Simulation summary

DD-PBE0 on HSE06 geometries gives a complex of aluminum replacing silicon and an oxygen-site vacancy in ZrSiO4 in I41/amd, No. 141 (charge 0, spin 1/2, about Cs symmetry, nucleus: Zr with 7 O at 2.07 to 2.25 Å, 3.69 Å from the atom with the most spin) (remark: the isotropic part is numerically unsure by about 3 MHz; the isotropic part lacks core polarization) an isotropic ⁹¹Zr hyperfine coupling a of -36.9 MHz.
r²SCAN with a full core hole gives an O atom (neighbours Ga at 1.80 Å (which has 4 O), Zn at 1.91 Å (2 O), In at 2.12 Å (5 O); 3.22 Å from the defect) at an O vacancy (charge 0; the missing O was bonded to 2 In, 1 Ga and 1 Zn; nearest metals Ga at 1.6 Å, Zn at 1.7 Å, In at 2.5 Å, In at 3.2 Å and Ga at 3.8 Å) in low-density a-InGaZnO4 model with ρ = 5.24 g·cm⁻³ (remark: such values missed their lab check; a learned potential made the glass) a shift of the onset of the O K-edge absorption (relative to the same atom without the defect) of -0.50 eV and a shift of the centroid of the O K-edge absorption (relative to the same atom without the defect) of 0.16 eV.